* Mn5Al8 (space group R3m), Cu substituting for Al (next to 8 Al and 4 Mn), 1 in 16: PBEsol (remark: doubtful) density of states within about 0.4 eV of the Fermi level 0.675 states/eV per atom, spin polarisation near the Fermi level -15.81 %, net spin moment of the cell 4.112 μB, largest spin moment on one atom 1.273 μB
* CaCu2Al3 (space group P6/mmm): PBEsol (remark: doubtful) density of states within about 0.4 eV of the Fermi level 0.308 states/eV per atom
* InZrSc (space group P6₃/mmc), Zn-for-In substitution, sublattice concentration 1/12: r2SCAN (remark: doubtful: the cells may differ in a second way, such as a distortion that only some of them made, so their differences needn't come from the stated change) density of states within about 0.4 eV of the Fermi level 1.098 states/eV per atom
* ZnMg₇ (space group P-6m2): HSE06 (remark: doubtful) density of states within about 0.4 eV of the Fermi level 0.280 states/eV per atom